DFT results

* BaVAsO₆ (P312): r²SCAN conduction-band density-of-states effective mass 1.6 m_0, conduction-band effective DOS at 300 K 5e+19 cm^-3, energy of the next conduction band above the lowest one 0.92 eV, mh* 2.5 m_0, hole DOS mass mdh 3.2 m_0, Nv at 300 K 1.4e+20 cm^-3